trigonal F6NiSn2 (10-10) surface (P-3, #147), d_slab = 10.1 Å by HSE03 -> electron affinity 2.9 eV